First-principles data

Task: estimate the rev-vdW-DF2 result for the band of the antisymmetric Si-C stretch of C bonded to four Si (the higher in wavenumber of 2 such; one mode per cell) at the reacting site after the step Si2H6(g) → Si2H5* + H* (at the two atoms of one dimer (bare Si and bare C)) on clean Si(001)-(2×1) surface (supercell cross-section 2.4 nm²) (remark: the product may have lower forms).
Answer: mean bond distance of the stretching bonds 1.956 Å

Task: estimate the r²SCAN+rVV10 result for the band of the symmetric C-H stretch of CH3 bonded to N (6 modes per cell) at the reacting site after the step Ti(NMe2)4 → Ti(NMe2)3* + NMe2* on Ru(0001) with 0.25 ML of O in hcp hollows, (2×2) (supercell cross-section 1.0 nm²) (remark: the product may have lower forms).
Answer: mean bond distance of the stretching bonds 1.102 Å and Cartesian spring constant between the bonded atoms along the internuclear axis 27.3 eV/Å²

Task: estimate the rev-vdW-DF2 result for the band of the Si-N stretch of NH2 bonded to Hf and Si (one mode per cell) at the reacting site after the step N-H* + Hf(NEtMe)4 → N-Hf(NEtMe)3* + HNEtMe on α-cristobalite SiO2(101) with a surface NH2 density of 4.9 nm⁻² (supercell cross-section 1.6 nm²) (remark: one of several forms of this termination; the product may have lower forms).
Answer: mean bond distance of the stretching bonds 1.768 Å

Task: estimate the rev-vdW-DF2 result for the band of the antisymmetric C-H stretch of CH3 bonded to N (one mode per cell) at the reacting site after the step N-Hf(NH2)(NEtMe)2* + NH3 → N-Hf(NH2)2(NEtMe)* + HNEtMe (earlier: Hf(NEtMe)4 binds at N-H and loses NEtMe as HNEtMe, then NH3 replaces the grafted group's NEtMe with NH2, releasing HNEtMe) on β-Si3N4(0001) with 6.0 NH2 and 6.0 NH per nm² (1.5 nm² cell) (remark: the product may have lower forms).
Answer: mean bond distance of the stretching bonds 1.102 Å

Task: estimate the DFT-PBEsol result for the band of the O-H stretch of hydrogen-bonded OH bonded to two Hf (3 modes per cell) at the reacting site before the step O-H* + MoO2Cl2 → O-MoO2Cl* + HCl on hydroxylated m-HfO2(001) with 7.6 bridging OH/nm² (supercell cross-section 1.1 nm²).
Answer: mean bond distance of the stretching bonds 1.002 Å

Q: What does DFT-PBEsol give for the band of the O-H stretch of OH bonded to Ga and In (one mode per cell) at the reacting site before the step O-H* + TiCl4 → O-TiCl3* + HCl on OH-terminated amorphous InGaZnO4 (6.9 OH nm⁻²) (supercell cross-section 1.2 nm²) (remark: one small patch, and a learned potential made the glass)?
A: The mean bond distance of the stretching bonds is 0.975 Å.